Calculated properties

At the HSE06 level, Zr2FeSi3 (P63/mmc) shows a formation energy of -0.5 eV/atom.
According to vdW-DF-cx, KLiSeO4 (I-4m2) (remark: doubtful: it includes the strain energy of another functional's geometry) has a formation energy of -0.6 eV/atom.
According to r2SCAN, monoclinic BaPb5O6 (C2/m, monoclinic) has a formation energy of -1.4 eV/atom.
According to PBEsol, TaCo5Al4 (P4/mmm) has a formation energy of -0.5 eV/atom.
According to PBEsol, trigonal Hf3Ta2RuN6 (P3m1, trigonal) has a formation energy of -1.2 eV/atom.
At the PET-OMat-S (machine-learned potential) level, W2PtCo2Si4 (P3m1) shows a formation energy of -0.1 eV/atom.
At the WC level, orthorhombic Ta2NbW5 (Cmmm, orthorhombic) (remark: doubtful: it includes the strain energy of another functional's geometry) shows a formation energy of -0.1 eV/atom.
According to HSE06+D3(BJ), monoclinic C14H8Se2 (P2_1/c, monoclinic) has a formation energy of 0.1 eV/atom.
At the vdW-DF-cx level, tetragonal YBiTe (P4/nmm, tetragonal) shows a formation energy of -1.1 eV/atom.
At the PBEsol level, orthorhombic YCrFeCoC (Pmmm, orthorhombic) shows a formation energy of 0.0 eV/atom.
At the PBEsol level, ZrMnPd6 (P4/mmm) shows a formation energy of -0.5 eV/atom.
According to RPA@r2SCAN, tetragonal BeZnO2 (I-42d, tetragonal) (remark: doubtful: it includes the strain energy of another functional's geometry) has a formation energy of -2.4 eV/atom.